According to r²SCAN, Cu5SnGe (P4/mmm) has a wavelength (dip in reflectance) of 570 nm and a reflectance (dip in reflectance) of 41 %.
According to r²SCAN, LaFeNi2 (P63/mmc) has a wavelength (dip in reflectance) of 690 nm and a reflectance (dip in reflectance) of 51 %.
At the r²SCAN level, LaAuIn6 (P4/mmm) shows a wavelength (dip in reflectance) of 690 nm and a reflectance (dip in reflectance) of 63 %.
At the r²SCAN level, Sc4Ni2PtCu (R-3m) shows a wavelength (dip in reflectance) of 420 nm and a reflectance (dip in reflectance) of 31 %.
According to r²SCAN, SrLaAgZn (F-43m) has a wavelength (dip in reflectance) of 430 nm and a reflectance (dip in reflectance) of 33 %.
According to r²SCAN, Ca4Ga2Si5 (P2/m) has a wavelength (dip in reflectance) of 740 nm and a reflectance (dip in reflectance) of 41 %.
According to r²SCAN, MgTi3 (P-6m2) has a wavelength (dip in reflectance) of 480 nm and a reflectance (dip in reflectance) of 50 %.
At the r²SCAN level, Sc5PtCu4 (P4/mmm) shows a wavelength (dip in reflectance) of 460 nm and a reflectance (dip in reflectance) of 26 %.
According to r2SCAN+rVV10, Ca4BiAsN (Cmcm) has a wavelength (dip in reflectance) of 680 nm and a reflectance (dip in reflectance) of 4 %.
According to r²SCAN, LaCu2Si (P6_3/mmc) has a wavelength (dip in reflectance) of 410 nm and a reflectance (dip in reflectance) of 34 %.
At the r²SCAN level, BaCu5AgP2 (P4/mmm) shows a wavelength (dip in reflectance) of 440 nm and a reflectance (dip in reflectance) of 35 %.
At the r²SCAN level, Ag5Zn2Al4 (C2/m) shows a wavelength (dip in reflectance) of 720 nm and a reflectance (dip in reflectance) of 66 %.